r2SCAN, with a core hole run on C4H5O2N3 (P1) finished: average O 1s core-electron binding energy (CEBE) in the core-hole approach = 530.86 eV, range of O 1s core-level binding energies across sites = 0.08 eV